Compound  Symmetry  System  Theory  Remark  Result
tetragonal CuAl₂ (copper dialuminide)  #140  randomly placed interstitial C atoms, concentration of 6.2 per 100 host sites  r2SCAN on PBEsol geometries  -  rough proportion of the projected density of states (PDOS) at the Fermi energy due to copper 53 %; rough proportion of the projected density of states (PDOS) at the Fermi energy due to aluminum 40 %; rough proportion of the projected density of states (PDOS) at the Fermi energy due to carbon 7 %
cubic Ir-Al compound IrAl  #221  randomly placed interstitial H atoms, concentration of 6.1 per 100 host sites  r2SCAN on PBEsol geometries  a cell changed shape, which a film might not allow; not fully relaxed  rough proportion of the projected density of states (PDOS) at the Fermi energy due to iridium 97 %; rough proportion of the projected density of states (PDOS) at the Fermi energy due to aluminum 2 %; rough proportion of the projected density of states (PDOS) at the Fermi energy due to hydrogen 0.0 %
cubic TaC (tantalum monocarbide)  #225  randomly placed N atoms on C sites, concentration 24% on the carbon sublattice, 12.0 per 100 sites overall  r2SCAN on PBEsol geometries  -  rough proportion of the projected density of states (PDOS) at the Fermi energy due to tantalum 85 %; rough proportion of the projected density of states (PDOS) at the Fermi energy due to carbon 11 %; rough proportion of the projected density of states (PDOS) at the Fermi energy due to nitrogen 4 %
CoSi2  Fm-3m  randomly placed Co vacancies, 5.8 per 100 lattice sites, or 17% of the Co sites  r2SCAN on PBEsol geometries  -  rough proportion of the projected density of states (PDOS) at the Fermi energy due to cobalt 72 %; rough proportion of the projected density of states (PDOS) at the Fermi energy due to silicon 28 %
orthorhombic ZrSi₂ (zirconium disilicide)  #63  randomly placed interstitial O atoms, concentration of 2.9 per 100 host sites  r2SCAN on PBEsol geometries  -  rough proportion of the projected density of states (PDOS) at the Fermi energy due to zirconium 68 %; rough proportion of the projected density of states (PDOS) at the Fermi energy due to silicon 30 %; rough proportion of the projected density of states (PDOS) at the Fermi energy due to oxygen 1 %
cubic CoSi (cobalt monosilicide)  #198  randomly placed C atoms on Si sites, concentration 24% on the silicon sublattice, 12.0 per 100 sites overall  r2SCAN on PBEsol geometries  many defects may have changed form on relaxing; not fully relaxed  rough proportion of the projected density of states (PDOS) at the Fermi energy due to cobalt 95 %; rough proportion of the projected density of states (PDOS) at the Fermi energy due to silicon 4 %; rough proportion of the projected density of states (PDOS) at the Fermi energy due to carbon 2 %
cubic W (tungsten)  #229  randomly placed interstitial O atoms, concentration of 3.0 per 100 host sites  r2SCAN on PBEsol geometries  -  rough proportion of the projected density of states (PDOS) at the Fermi energy due to tungsten 99 %; rough proportion of the projected density of states (PDOS) at the Fermi energy due to oxygen 1 %
CuAl  C2/m  randomly placed Al vacancies, 6.0 per 100 lattice sites, or 12% of the Al sites  r2SCAN on PBEsol geometries  -  rough proportion of the projected density of states (PDOS) at the Fermi energy due to aluminum 24 %; rough proportion of the projected density of states (PDOS) at the Fermi energy due to copper 76 %
orthorhombic Hf-Al compound HfAl  #63  randomly placed Hf atoms on Al sites, concentration 12% on the aluminum sublattice, 6.2 per 100 sites overall  r2SCAN on PBEsol geometries  -  rough proportion of the projected density of states (PDOS) at the Fermi energy due to hafnium 95 %; rough proportion of the projected density of states (PDOS) at the Fermi energy due to aluminum 5 %
TaN  P-6m2  randomly placed C atoms on N sites, 2.9 per 100 lattice sites, or 6% of the N sites  r2SCAN on PBEsol geometries  -  rough proportion of the projected density of states (PDOS) at the Fermi energy due to tantalum 93 %; rough proportion of the projected density of states (PDOS) at the Fermi energy due to nitrogen 6 %; rough proportion of the projected density of states (PDOS) at the Fermi energy due to carbon 1 %
orthorhombic NiSi (nickel monosilicide)  #62  randomly placed Ni vacancies, concentration 6% on the nickel sublattice, 3.1 per 100 sites overall  r2SCAN on PBEsol geometries  -  rough proportion of the projected density of states (PDOS) at the Fermi energy due to nickel 79 %; rough proportion of the projected density of states (PDOS) at the Fermi energy due to silicon 21 %
Ru₆₅Al₃₅ in the amorphous state  -  melted and then quenched  r2SCAN on PBEsol geometries  a learned potential made the glass  approx. PDOS_Ru(EF)/ΣPDOS(EF) 99 %; approx. PDOS_Al(EF)/ΣPDOS(EF) 1 %